Computed values

[MACE-MPA-0 (machine-learned potential)] Fe4Ni3 in #12, (110) slab, film 3.9 angstroms in thickness: surface energy = 2.10 J/m²
[DFT-PBE] Hf2ZrCN2 in #164, (10-10) slab, film 8.4 angstroms in thickness: work function = 3.82 eV
[DFT-PBEsol] ReRu3 in #194, neutral Re monovacancy (VRe), rhenium-rich, 24 atoms/cell: defect formation energy = 3.80 eV
[LDA (VWN)] ruthenium metal (Ru), (10-10) slab, film 18.8 angstroms in thickness: density of states within about 0.2 eV of the Fermi level = 1.093 states/eV per atom